First-principles data

Bi2PbTe3Se [Pm] was studied in GFN1-xTB (tight binding), where its volume equals 29.1 Å³/atom.
Within SG4, ZnAg2Pd2 [I4/mmm] is found to have a volume of 15.0 Å³/atom.
Within DFT (PBEsol), CdCs2AsH [P21/m] is found to have a volume of 33.2 Å³/atom.
SbAgSe2 [R-3m] was studied in PET-OMat-S (machine-learned potential), where its volume equals 24.2 Å³/atom.